DFT results

With r2SCAN+U, we obtain for double perovskite Ba₂InTaO₆ a total magnetic moment per atom of 0.0 μB/atom.
Calculations on TlF in R3̄c, #167 with optB86b-vdW yield a total magnetic moment per atom of 0.0 μB/atom.
Calculations on SrAlO(BO₃) in P2₁2₁2₁, #19 with r²SCAN yield a total magnetic moment per atom of 0.0 μB/atom.
Calculations on Zr2N2S in P63/mmc with HSE06 yield a total magnetic moment per atom of 0.0 μB/atom.
Calculations on CsV₃Sb₄As in P6/mmm, #191 with r²SCAN yield a total magnetic moment per atom of 0.0 μB/atom.
Calculations on Li2FeGeO4 in Pmn21 with r2SCAN+U yield a total magnetic moment per atom of 0.0 μB/atom.
With GGA-PBE, we obtain for Mg₃Bi₂ in R32, #155 a total magnetic moment per atom of 0.0 μB/atom.
Calculations on Ta8W3Re5Se2 in P4mm with r2SCAN+rVV10 yield a total magnetic moment per atom of 0.0 μB/atom.
With r2SCAN0, we obtain for RbCaAlF₆ in F4̄3m, #216 a total magnetic moment per atom of 0.0 μB/atom.
With r²SCAN, we obtain for CaPt(CN)2 in Immm a total magnetic moment per atom of 0.0 μB/atom.
With HSE06, we obtain for Ba₁₄Tm₅TaO₂₄ in R3̄, #148 (remark: 4f moments left out) a total magnetic moment per atom of 0.0 μB/atom.
With r²SCAN, we obtain for ZnBe₂WN₄ in P4̄2m, #111 a total magnetic moment per atom of 0.0 μB/atom.
With r2SCAN+rVV10, we obtain for Th₂ZrH₆ in I4/mmm, #139 a total magnetic moment per atom of 0.0 μB/atom.
Calculations on CsTl₂NbSe₄ in I4̄2m, #121 with r2SCAN+rVV10 yield a total magnetic moment per atom of 0.0 μB/atom.
With r²SCAN, we obtain for RhGe₅P₃ in P1, #1 a total magnetic moment per atom of 0.0 μB/atom.
With GGA-PBE, we obtain for MgRh₆As₄ in P6̄m2, #187 a total magnetic moment per atom of 0.0 μB/atom.
Calculations on cubic perovskite CsZnF₃ with r²SCAN yield a total magnetic moment per atom of 0.0 μB/atom.
With r2SCAN+D4, we obtain for NH₄HPBr₃ in P1̄, #2 a total magnetic moment per atom of 0.0 μB/atom.
Calculations on LaIrBN in P4/nmm, #129 with GGA-PBE yield a total magnetic moment per atom of 0.0 μB/atom.
Calculations on Ag2MnTe2 in Cc with r²SCAN yield a total magnetic moment per atom of 0.0 μB/atom.
With r2SCAN+rVV10, we obtain for SrTc₂As₂ in I4/mmm, #139 (remark: the magnetic order is undecided) a total magnetic moment per atom of 0.4 μB/atom.
With r2SCANh, we obtain for perovskite FeTiO₃ in Pnma, #62 a total magnetic moment per atom of 0.0 μB/atom.
Calculations on Mn₂FeIr₅B₂ in P4/mbm, #127 with r²SCAN yield a total magnetic moment per atom of 0.0 μB/atom.
With r²SCAN, we obtain for FeCrS₂ in P3̄m1, #164 a total magnetic moment per atom of 0.0 μB/atom.
With r2SCAN+U, we obtain for NiMn2WO6 in R3 a total magnetic moment per atom of 0.0 μB/atom.
Calculations on BaSrMn3As4 in Imm2 with r²SCAN yield a total magnetic moment per atom of 0.0 μB/atom.
With r²SCAN, we obtain for Li₂NpO₃ in Cmmm, #65 a total magnetic moment per atom of 0.0 μB/atom.
With r2SCAN+rVV10, we obtain for ScSeBr in R3m, #160 a total magnetic moment per atom of 0.0 μB/atom.
Calculations on K₂FeGeTe₄ in I4̄2m, #121 with r²SCAN yield a total magnetic moment per atom of 0.5 μB/atom.
With r2SCAN+rVV10, we obtain for Ba₂SbBSe₅ in C2, #5 a total magnetic moment per atom of 0.0 μB/atom.
Calculations on YFe₂Co₃ in P6/mmm, #191 with GGA-PBE yield a total magnetic moment per atom of 1.5 μB/atom.
With r²SCAN, we obtain for K₂Mn₅Sb₄ in P4̄m2, #115 a total magnetic moment per atom of 0.5 μB/atom.